Computed values

Task: estimate the DFT-PBEsol result for ordered Sc0.625Ga0.375N (space group P4mm, no. 99).
Answer: elastic Debye temperature 778.7 K

Q: What does r2SCANh give for Al4 As3 B2 P3 (space group P3m1, no. 156)?
A: The calculated band gap is 1.16 eV.

Task: estimate the hybrid DFT (HSE06) result for Si1 Ta2 (space group P-3m1, no. 164) (-2% (10-10) biaxial strain) (remark: without LO-TO splitting).
Answer: highest zone-center phonon 445 cm⁻¹

Q: What does HSE03 give for Fe3 Ga1 Si2 (space group P6/mmm, no. 191)?
A: The calculated band gap is 0.00 eV.